First-principles data

With r2SCAN, we obtain for TaFeRuAl (F-43m) a mass per unit volume of 11.09 g/cc, a decomposition energy ΔEd (compound minus competing phases) of 31 meV atom⁻¹ and an atomization energy per atom of 6.16 eV atom⁻¹.

Calculations on BaHgTe₂ (R3̄m) with r2SCAN+rVV10 yield a mass per unit volume of 4.69 g/cc, a decomposition energy ΔEd (compound minus competing phases) of 190 meV atom⁻¹ and an atomization energy per atom of 2.95 eV atom⁻¹.

Calculations on hexagonal Laves phase TaFe₂ with r2SCAN yield a mass per unit volume of 12.00 g/cc, a decomposition energy ΔEd (compound minus competing phases) of -9 meV atom⁻¹, an atomization energy per atom of 5.85 eV atom⁻¹ and a N(EF) of 0.84 per eV per atom.

Calculations on tetragonal PbTiO₃ with PBE yield a mass per unit volume of 7.14 g/cc, a decomposition energy ΔEd (compound minus competing phases) of -27 meV atom⁻¹ and an atomization energy per atom of 5.83 eV atom⁻¹. In experiments on it, the density is 7.82 g/cm³ (macedonite, tetragonal, natural mineral).

With r2SCAN, we obtain for Ac₄Cu₃IrO₁₂ (P1̄) a mass per unit volume of 9.72 g/cc, an atomization energy per atom of 5.64 eV atom⁻¹ and a N(EF) of 0.112 per eV per atom.

With PBE, we obtain for K2ZrS3 (Cmc21) a mass per unit volume of 2.47 g/cc, a decomposition energy ΔEd (compound minus competing phases) of -120 meV atom⁻¹ and an atomization energy per atom of 4.36 eV atom⁻¹.

With r2SCAN+rVV10, we obtain for barium monoferrite (BaFe₂S₄) a mass per unit volume of 4.02 g/cc and an atomization energy per atom of 4.65 eV atom⁻¹.

With r2SCAN, we obtain for RbBe2F5 (R3) a mass per unit volume of 2.92 g/cc, a decomposition energy ΔEd (compound minus competing phases) of 21 meV atom⁻¹ and an atomization energy per atom of 5.00 eV atom⁻¹.

With rev-vdW-DF2, we obtain for SBr₂ (Cc) a mass per unit volume of 3.61 g/cc.

Calculations on AcCl₃ (P6₃/m) with r2SCAN+rVV10 yield a mass per unit volume of 4.84 g/cc, a decomposition energy ΔEd (compound minus competing phases) of -1471 meV atom⁻¹ and an atomization energy per atom of 4.91 eV atom⁻¹. As measured, AcCl3 (P63/m) has a density of 4.81 g/cm³.

With r2SCAN+U, we obtain for Cr₄O₅(OH)₃ (Pm) a mass per unit volume of 4.60 g/cc and a N(EF) of 0.067 per eV per atom.

With r2SCAN, we obtain for Ta₂W₃C₄ (P6₃/mmc) a mass per unit volume of 15.57 g/cc, a decomposition energy ΔEd (compound minus competing phases) of 109 meV atom⁻¹, an atomization energy per atom of 8.08 eV atom⁻¹ and a N(EF) of 0.28 per eV per atom.